According to DFT (r2SCAN), a normal Si–Si bond plus 2 extra H atoms near the interface of SiO2 with Si0.75Ge0.25(001) pseudomorphically strained to Si (in the Si0.75Ge0.25, 1.5 Å away from interface 1) (remark: one site in one model; its depth differs with its charge; this method missed its lab check) has a Si–H interatomic distance, q = 0 of 1.475 Å, a ν̃_harm(Si-H), charge state 0 of 2258 cm⁻¹, an anharmonic Si–H stretching frequency, charge state 0 of 2194 cm⁻¹, a harmonic Si-D stretch wavenumber at charge state 0 of 1625 cm⁻¹ and an anharmonic stretch wavenumber of the Si-D bond, charge 0 of 1591 cm⁻¹.